Calculated properties

HSE06 run on Ru6Nb2Ta3Ni (#99) finished: calculated band gap Eg = 0.0 eV
SCAN+rVV10 run on SnFe7 (#139) finished: calculated band gap Eg = 0.0 eV
HSE06 run on Au2CuPbSe4 (I-42m) finished: calculated band gap Eg = 0.0 eV
HSE06 run on Pt4B (#166) finished: density of states within about 0.2 eV of the Fermi energy = 0.460 states/eV per atom
r²SCAN run on PtCo4Ti5 (#123) (remark: doubtful: it includes the strain energy of another functional's geometry) finished: formation energy from the elements = -0.5 eV atom⁻¹
HSE06 run on TiHf3S8, sheet finished: CBM depth below vacuum = 5.3 eV
MS-PBEl run on CoAuO2 (#194), under uniaxial strain of -2.25% in the [0001] direction finished: calculated band gap Eg = 0.4 eV
HSE06 run on SnAg2Au2 (#15) finished: cell volume per atom = 19 A^3/atom